monoclinic Ba₂UCu₂As₄ (C2/m) was studied in r²SCAN+rVV10, where its mean net atomic charge of Ba from Bader analysis equals 1.31 e, its mean net atomic charge of U from Bader analysis equals 1.72 e, its mean net atomic charge of Cu from Bader analysis equals 0.15 e and its mean net atomic charge of As from Bader analysis equals -1.16 e.
Within r2SCAN, Ba2CaSi4B2O14 (I-42m) is found to have a mean net atomic charge of Ba from Bader analysis of 1.69 e, a mean net atomic charge of Ca from Bader analysis of 1.63 e, a mean net atomic charge of Si from Bader analysis of 3.33 e, a mean net atomic charge of B from Bader analysis of 2.44 e and a mean net atomic charge of O from Bader analysis of -1.66 e.
Within r2SCAN, G-phase Mn₆Ni₁₆Si₇ (remark: metallic, and in good metals electrons carry most of the heat) is found to have a K/μ of 1.93, a longitudinal wave speed cL of 6.49 km/s, a S-wave velocity VS of 3.59 km/s, an average elastic wave velocity vm of 4.00 km/s, a Debye temperature θD of 526 K and a minimum lattice thermal conductivity κ_min of 1.5 W/m-K.
Within r²SCAN+rVV10, triclinic BaAg₅S₄ (P-1) is found to have a first-neighbor distance r(Ag–S) of 2.37 Å and a first-neighbor distance r(Ba–S) of 3.06 Å.
Within r2SCAN, CaLa2InC (P4/mmm) is found to have a wavelength at the reflectance minimum of 410 nm and a dip reflectance of 40 %.
monoclinic Cs₃Rb₂OsO₆ (C2/m) was studied in r2SCAN, where its me* (2° from [101]) equals 1.3 m0, its electron effective mass along the b axis equals 5.9 m0 and its [10−1]-direction electron mass equals 7.3 m0.
tetragonal CaZn₂MnF₈ (I-4) was studied in HSE06, where its calculated energy gap equals 5.31 eV.
hexagonal NiPtGa (P6₃/mmc) was studied in r2SCAN, where its first-neighbor distance r(Ni–Ga) equals 2.37 Å and its distance between nearest platinum atoms equals 2.71 Å.